Simulation summary

Calculations on an O atom (bonded to 1 In, 2 Ga and 1 Zn; 2.46 Å from the defect) at interstitial H (charge -1; as H on metal; nearest metals Ga at 1.6 Å, Zn at 2.0 Å, Ga at 2.6 Å, Zn at 3.1 Å and In at 3.2 Å) in low-density a-InGaZnO4 (ρ = 5.53 g/cm³) with LAK on r2SCAN geometries (remark: such values missed their lab check; a learned potential made the glass; usually not the lowest form at this charge) yield a ¹⁷O quadrupole coupling constant (C_Q) of -1.73 MHz.